DFT results

Formula	Space group	Case	Functional	WF [eV]
Tm₂CdGe₂(201)	P4/mbm, #127	-	r2SCAN	3.9
Ta3Al	Cmcm	(001) surface	r2SCAN	4.9
Ce₂CoSi₂(113̄)	C2/m, #12	-	r2SCAN	3.1
HfTe₄(210)	P4/mcc, #124	-	r2SCAN	4.6
Pd₄GeSb(111)	Pnma, #62	-	r2SCAN	4.6
Ti₄Co₃(112̄0)	R3̄, #148	-	r2SCAN	3.6
Zr₂NbSi₂(211)	P4/mbm, #127	-	r2SCAN	3.9
antiperovskite La₃SnN(110)	-	-	r2SCAN	2.3